SnO2 [P42/nmc], (100) surface, 7.2 Å film by SevenNet-0 (machine-learned potential) -> surface energy 0.78 J/m²
NaLaOSe [R3m], (11-20) surface, 10.0 Å film by HSE06@PBE -> electron affinity 2.16 eV